First-principles data

DD-PBE0 on HSE06 geometries run on alpha-Al2O3, Ru substitutional on Al, charge +1, spin 1, about C1 symmetry, nucleus: Al with 6 O at 1.83 to 2.02 Å, 2.85 Å from the atom with the most spin finished: ²⁷Al quadrupolar coupling constant = -2.75 MHz, ∫(ρ↑ − ρ↓) dV over the atom's Voronoi cell = 0.003 electrons